With HSE06 + spin-orbit coupling, we obtain for electrons in Ca2N2F in C2/c a S (900 K, doping 1e+18 cm⁻³) of 2 μV/K, a S (900 K, doping 1e+19 cm⁻³) of 2 μV/K, a S (900 K, doping 1e+20 cm⁻³) of 2 μV/K and a S (900 K, doping 1e+21 cm⁻³) of 5 μV/K. Calculations on electron transport in Cu₂MoSe₄ in I4̄2m, No. 121 with r2SCAN + spin-orbit coupling (remark: The undoped crystal's own electrons and holes change the coefficient by 10 μV/K or more up to 10¹⁹ per cm³ at 900 K, and the second set's often at heavier doping and lower temperature too. Those values hang on the gap, and on giving electrons and holes the same relaxation time. r2SCAN usually makes a gap too narrow. HSE06 gives these bands a gap of 1.51 eV) yield a S (900 K, doping 1e+18 cm⁻³) of -48 μV/K, a S (900 K, doping 1e+19 cm⁻³) of -559 μV/K, a S (900 K, doping 1e+20 cm⁻³) of -393 μV/K and a S (900 K, doping 1e+21 cm⁻³) of -202 μV/K. Calculations on hole transport in Pt₂SeS in P4̄m2, No. 115 with r2SCAN + spin-orbit coupling (remark: The undoped crystal's own electrons and holes change the coefficient by 10 μV/K or more up to 10¹⁹ per cm³ at 600 K and up to 10²⁰ at 900 K, and the second set's often at heavier doping and lower temperature too. Those values hang on the gap, and on giving electrons and holes the same relaxation time. r2SCAN usually makes a gap too narrow. HSE06 gives these bands a gap of 1.38 eV) yield a S (900 K, doping 1e+18 cm⁻³) of 13 μV/K, a S (900 K, doping 1e+19 cm⁻³) of 160 μV/K, a S (900 K, doping 1e+20 cm⁻³) of 376 μV/K and a S (900 K, doping 1e+21 cm⁻³) of 212 μV/K. With HSE06 + spin-orbit coupling, we obtain for hole transport in ScInO₃ in R3̄, No. 148 a S (900 K, doping 1e+18 cm⁻³) of 883 μV/K, a S (900 K, doping 1e+19 cm⁻³) of 685 μV/K, a S (900 K, doping 1e+20 cm⁻³) of 486 μV/K and a S (900 K, doping 1e+21 cm⁻³) of 288 μV/K. With r2SCAN + spin-orbit coupling, we obtain for electron transport in YZnSn in P6₃/mmc, No. 194 (remark: The undoped crystal's own electrons and holes change the coefficient by 10 μV/K or more up to 10²¹ per cm³ at 300 K, up to 10²¹ at 600 K and up to 10²¹ at 900 K, and the second set's often at heavier doping and lower temperature too. Those values hang on the overlap, and on giving electrons and holes the same relaxation time. r2SCAN can close a real gap. HSE06 gives these bands no gap) a S (900 K, doping 1e+18 cm⁻³) of -27 μV/K, a S (900 K, doping 1e+19 cm⁻³) of -28 μV/K, a S (900 K, doping 1e+20 cm⁻³) of -28 μV/K and a S (900 K, doping 1e+21 cm⁻³) of -28 μV/K. With HSE06 + spin-orbit coupling, we obtain for hole transport in Mg₂SeS in I4̄2d, No. 122 a S (900 K, doping 1e+18 cm⁻³) of 802 μV/K, a S (900 K, doping 1e+19 cm⁻³) of 603 μV/K, a S (900 K, doping 1e+20 cm⁻³) of 406 μV/K and a S (900 K, doping 1e+21 cm⁻³) of 214 μV/K. Calculations on electrons in ZrPdGe in Pnma with r2SCAN + spin-orbit coupling (remark: The undoped crystal's own electrons and holes change the coefficient by 10 μV/K or more up to 10²⁰ per cm³ at 300 K, up to 10²¹ at 600 K and up to 10²¹ at 900 K, and the second set's often at heavier doping and lower temperature too. Those values hang on the overlap, and on giving electrons and holes the same relaxation time. HSE06 gives these bands no gap) yield a S (900 K, doping 1e+18 cm⁻³) of -23 μV/K, a S (900 K, doping 1e+19 cm⁻³) of -25 μV/K, a S (900 K, doping 1e+20 cm⁻³) of -35 μV/K and a S (900 K, doping 1e+21 cm⁻³) of -87 μV/K. With r2SCAN + spin-orbit coupling, we obtain for hole transport in ZrTi₂Ni₄As₄ in Pm, No. 6 (remark: The undoped crystal's own electrons and holes change the coefficient by 10 μV/K or more up to 10²¹ per cm³ at 300 K, up to 10²¹ at 600 K and up to 10²¹ at 900 K, and the second set's often at heavier doping and lower temperature too. Those values, of which some even have their sign reversed, hang on the overlap, and on giving electrons and holes the same relaxation time. r2SCAN can close a real gap. HSE06 gives these bands no gap) a S (900 K, doping 1e+18 cm⁻³) of -2 μV/K, a S (900 K, doping 1e+19 cm⁻³) of -2 μV/K, a S (900 K, doping 1e+20 cm⁻³) of 0 μV/K and a S (900 K, doping 1e+21 cm⁻³) of 15 μV/K. With r2SCAN + spin-orbit coupling, we obtain for electron transport in AgCuGa₂Te₂Se₂ in C2, No. 5 (remark: The undoped crystal's own electrons and holes change the coefficient by 10 μV/K or more up to 10¹⁸ per cm³ at 900 K, and the second set's often at heavier doping and lower temperature too. Those values hang on the gap, and on giving electrons and holes the same relaxation time. r2SCAN usually makes a gap too narrow. HSE06 gives these bands a gap of 1.07 eV) a S (900 K, doping 1e+18 cm⁻³) of -268 μV/K, a S (900 K, doping 1e+19 cm⁻³) of -185 μV/K and a S (900 K, doping 1e+20 cm⁻³) of -109 μV/K. With r2SCAN + spin-orbit coupling, we obtain for electron transport in HgZnS₂ in P4̄m2, No. 115 a S (900 K, doping 1e+18 cm⁻³) of -370 μV/K, a S (900 K, doping 1e+19 cm⁻³) of -191 μV/K and a S (900 K, doping 1e+20 cm⁻³) of -69 μV/K. Calculations on electrons in Li2AgSn2 in I41/amd with r2SCAN + spin-orbit coupling (remark: The undoped crystal's own electrons and holes change the coefficient by 10 μV/K or more up to 10²¹ per cm³ at 300 K, up to 10²¹ at 600 K and up to 10²¹ at 900 K, and the second set's often at heavier doping and lower temperature too. Those values, of which some even have their sign reversed, hang on the overlap, and on giving electrons and holes the same relaxation time. r2SCAN can close a real gap) yield a S (900 K, doping 1e+18 cm⁻³) of 14 μV/K, a S (900 K, doping 1e+19 cm⁻³) of 14 μV/K, a S (900 K, doping 1e+20 cm⁻³) of 14 μV/K and a S (900 K, doping 1e+21 cm⁻³) of 15 μV/K. Calculations on hole transport in Rb₂SiAs₂ in Ibam, No. 72 with HSE06 + spin-orbit coupling yield a S (900 K, doping 1e+18 cm⁻³) of 669 μV/K, a S (900 K, doping 1e+19 cm⁻³) of 471 μV/K, a S (900 K, doping 1e+20 cm⁻³) of 277 μV/K and a S (900 K, doping 1e+21 cm⁻³) of 102 μV/K. Calculations on electron transport in cadmium telluride in P6₄22, No. 181 with r2SCAN + spin-orbit coupling (remark: The undoped crystal's own electrons and holes change the coefficient by 10 μV/K or more up to 10¹⁸ per cm³ at 900 K, and the second set's often at heavier doping and lower temperature too. Those values hang on the gap, and on giving electrons and holes the same relaxation time. r2SCAN usually makes a gap too narrow. HSE06 gives these bands a gap of 0.81 eV) yield a S (900 K, doping 1e+18 cm⁻³) of -272 μV/K and a S (900 K, doping 1e+19 cm⁻³) of -142 μV/K. Calculations on electron transport in InGaO₂ in R3̄m, No. 166 with HSE06 + spin-orbit coupling yield a S (900 K, doping 1e+18 cm⁻³) of 65 μV/K, a S (900 K, doping 1e+19 cm⁻³) of 53 μV/K, a S (900 K, doping 1e+20 cm⁻³) of -91 μV/K and a S (900 K, doping 1e+21 cm⁻³) of -106 μV/K. Calculations on electron transport in AlSnSe₂ in I4/mcm, No. 140 with HSE06 + spin-orbit coupling yield a S (900 K, doping 1e+18 cm⁻³) of -5 μV/K, a S (900 K, doping 1e+19 cm⁻³) of -5 μV/K, a S (900 K, doping 1e+20 cm⁻³) of -5 μV/K and a S (900 K, doping 1e+21 cm⁻³) of -2 μV/K. Calculations on electron transport in Na₂HgO₂ in I4/mmm, No. 139 with HSE06 + spin-orbit coupling yield a S (900 K, doping 1e+18 cm⁻³) of -703 μV/K, a S (900 K, doping 1e+19 cm⁻³) of -505 μV/K, a S (900 K, doping 1e+20 cm⁻³) of -306 μV/K and a S (900 K, doping 1e+21 cm⁻³) of -113 μV/K. Calculations on electron transport in isokite (CaMg(PO₄)F) with HSE06 + spin-orbit coupling yield a S (900 K, doping 1e+18 cm⁻³) of -547 μV/K, a S (900 K, doping 1e+19 cm⁻³) of -350 μV/K and a S (900 K, doping 1e+20 cm⁻³) of -166 μV/K. With HSE06 + spin-orbit coupling, we obtain for electron transport in bismuth sulfide in R3̄m, No. 166 a S (900 K, doping 1e+18 cm⁻³) of -255 μV/K, a S (900 K, doping 1e+19 cm⁻³) of -295 μV/K and a S (900 K, doping 1e+20 cm⁻³) of -134 μV/K. Calculations on electron transport in Hf₃SiO₈ in I4̄2m, No. 121 with r2SCAN + spin-orbit coupling yield a S (900 K, doping 1e+18 cm⁻³) of -837 μV/K, a S (900 K, doping 1e+19 cm⁻³) of -639 μV/K, a S (900 K, doping 1e+20 cm⁻³) of -441 μV/K and a S (900 K, doping 1e+21 cm⁻³) of -246 μV/K. Calculations on electrons in CaAl2O4 in P21/m with r2SCAN + spin-orbit coupling yield a S (900 K, doping 1e+18 cm⁻³) of -760 μV/K, a S (900 K, doping 1e+19 cm⁻³) of -561 μV/K, a S (900 K, doping 1e+20 cm⁻³) of -363 μV/K and a S (900 K, doping 1e+21 cm⁻³) of -169 μV/K. With HSE06 + spin-orbit coupling, we obtain for electron transport in C₄H₁₀CuIN₂ in C2/m, No. 12 a S (900 K, doping 1e+18 cm⁻³) of -599 μV/K, a S (900 K, doping 1e+19 cm⁻³) of -402 μV/K, a S (900 K, doping 1e+20 cm⁻³) of -213 μV/K and a S (900 K, doping 1e+21 cm⁻³) of -80 μV/K. Calculations on electrons in SrTe3O8 in P42/m with r2SCAN + spin-orbit coupling yield a S (900 K, doping 1e+18 cm⁻³) of -699 μV/K, a S (900 K, doping 1e+19 cm⁻³) of -501 μV/K, a S (900 K, doping 1e+20 cm⁻³) of -306 μV/K and a S (900 K, doping 1e+21 cm⁻³) of -131 μV/K. Calculations on electron transport in bertrandite (Be₄Si₂O₇(OH)₂) with r2SCAN + spin-orbit coupling yield a S (900 K, doping 1e+18 cm⁻³) of -554 μV/K, a S (900 K, doping 1e+19 cm⁻³) of -357 μV/K and a S (900 K, doping 1e+20 cm⁻³) of -172 μV/K. Calculations on holes in Rb4OBr2 in I4/mmm with HSE06 + spin-orbit coupling yield a S (900 K, doping 1e+18 cm⁻³) of 784 μV/K, a S (900 K, doping 1e+19 cm⁻³) of 585 μV/K, a S (900 K, doping 1e+20 cm⁻³) of 386 μV/K and a S (900 K, doping 1e+21 cm⁻³) of 186 μV/K.